Calculations on the V_O–Zn_Ga center in indium gallium zinc oxide InGaZnO4 in #10 (Ga and Zn ordered in rows, charge 0, spin 1/2, on the O site with 2 Ga and 2 Zn at a mean 1.99 Å, about Cs symmetry, nucleus: In with 6 O at 2.15 to 2.23 Å, 3.56 Å from the atom with the most spin, mean of 2 alike) with PBEsol on HSE06 geometries (remark: this charge is never the stable one) yield a ¹¹⁵In nuclear quadrupole coupling constant of 178 MHz and a spin-up minus spin-down electron count in the atom's Voronoi cell of 0.004 electrons.

With rev-vdW-DF2, we obtain for Cd_BV_N in an unsupported honeycomb BN monolayer (h-BN) (remark: the electrons may not be bound; such values missed their lab check) a double acceptor level (−/2−) above Ev of 5.50 eV and a vacuum-referenced (-1/-2) charge transition level of -0.47 eV.